Simulation summary

| Formula | Case | Functional | Remark | C 1s XPS binding energy referred to the vacuum level of the surface before adsorption and calibrated to a single measured peak [eV] |
|---|---|---|---|---|
| dried amorphous SiO2 substrate with exposed, strained silicon sites and 1.4 × 10¹⁴ free OH groups per cm² | C atom (in CH3; bonded to 3 H, and to Si of the surface) of reacted InMe3 (split into C2H6In (on O) and CH3 (on Si)), coverage = 0.69/nm2 | HSE06 ΔSCF on r2SCAN+rVV10 geometries | its lab check passed, but had no case like this; one small patch, and a learned potential made the glass; the surface is metastable, as it has a lower form; other products may be lower | 290.67 |